PBEsol ΔSCF on r²SCAN+rVV10 geometries run on pristine monoclinic ZrO₂(1̄11), surface Zr atom (bonded to 6 O, and to Cl of the adsorbate; 1.1 Å below the adsorbate-free surface's top heavy atom; one of 2 alike) beside intact adsorbed SiHCl3, 0.75 nm⁻² coverage (remark: its lab check passed, but had no case like this; its calibration, in a metal, may not carry over; at best metastable, as a reacted form is lower; less sure for a transition metal in a compound) finished: core-level Zr 3d5/2 binding energy (from the vacuum level of the adsorbate-free surface, calibrated to one measured line) = 186.50 eV
r²SCAN ΔSCF on r²SCAN+rVV10 geometries run on (2×1)-reconstructed Ge(100) surface with one Ge–OH and one Ge–H per dimer, all Ge–OH on the same side of the row, Zr atom (in Cl3Zr; bonded to 3 Cl, and to 2 O of the surface) of the adsorbed product of the step O-H* + ZrCl4 → O-ZrCl3* + HCl, 0.78 nm⁻² coverage (remark: its lab check passed, but had no case like this; its calibration, in a metal, may not carry over; the product may have lower forms; less sure, as electrons probably drifted into a level that the hole pulls down; less sure for a transition metal in a compound) finished: core-level Zr 3d5/2 binding energy (from the vacuum level of the adsorbate-free surface, calibrated to one measured line) = 186.48 eV
r²SCAN ΔSCF on r²SCAN+rVV10 geometries run on (0001) face of beta-Si₃N₄ bearing 6.0 NH₂ and 6.0 NH species per square nanometre, Zr atom (in a molecule with no bond to the surface; bonded to 4 N) of intact adsorbed Zr(NEtMe)4, 0.67 nm⁻² coverage (remark: its lab check passed, but had no case like this; its calibration, in a metal, may not carry over; less sure for a transition metal in a compound) finished: core-level Zr 3d5/2 binding energy (from the vacuum level of the adsorbate-free surface, calibrated to one measured line) = 184.61 eV
r²SCAN ΔSCF on r²SCAN+rVV10 geometries run on fluorinated (1̄11) surface of monoclinic HfO₂ with 18.3 F atoms per nm², Zr atom (bonded to 4 Cl, and to 3 F of the surface) of intact adsorbed ZrCl4, 0.76 nm⁻² coverage (remark: its lab check passed, but had no case like this; the surface is metastable, as it has a lower form; partly dissociated, with a bond stretched by over 18%; its calibration, in a metal, may not carry over; less sure for a transition metal in a compound) finished: core-level Zr 3d5/2 binding energy (from the vacuum level of the adsorbate-free surface, calibrated to one measured line) = 188.86 eV